RhIn4 in P2/m, neutral In interstitial, 30-atom cell
functional: r²SCAN
density of states within about 0.4 eV of the Fermi level: 0.470 states/eV per atom

Zr3Pt4Si4 in No. 12, Bi-on-Si substitution (Bi(Si)) (next to 6 Pt and 3 Zr), sublattice concentration 1/12
functional: r2SCAN+SOC
density of states within about 0.4 eV of the Fermi level: 0.357 states/eV per atom

Ti2TaCo7Pt2 in No. 10, Rh-on-Co substitution (Rh(Co)) (next to 8 Co, 2 Ta and 2 Ti), sublattice concentration 1/14
functional: GGA-PBEsol
remark: doubtful: it relaxed to a cell whose proportions differ from the given one's by over 8%
density of states within about 0.4 eV of the Fermi level: 1.016 states/eV per atom

Pd2Si in No. 157
functional: GAM
density of states within about 0.4 eV of the Fermi level: 0.221 states/eV per atom

MnPd9Au2 in No. 123, Pt-on-Au substitution (Pt(Au)), sublattice concentration 1/8
functional: r2SCAN+rVV10
density of states within about 0.4 eV of the Fermi level: 0.994 states/eV per atom
spin polarisation near the Fermi level: -14.43 %
net spin moment of the cell: 26.2 μB
largest spin moment on one atom: 4.264 μB

ordered In0.25Ga0.5Al0.25As in No. 12, neutral In vacancy (V(In)), 32 atoms per supercell
functional: GGA-PBEsol
density of states within about 0.4 eV of the Fermi level: 0.427 states/eV per atom

Sc3As2S in No. 12
functional: r²SCAN
density of states within about 0.4 eV of the Fermi level: 0.317 states/eV per atom
shear modulus (Hill average): 66.83 GPa
Young's modulus (Hill average): 162.5 GPa
Poisson's ratio (Hill average): 0.216
longitudinal speed of sound in a polycrystal: 6.418 km/s
transverse speed of sound in a polycrystal: 3.865 km/s

Ag7In3 in No. 2
functional: GGA-PBEsol
density of states within about 0.4 eV of the Fermi level: 0.280 states/eV per atom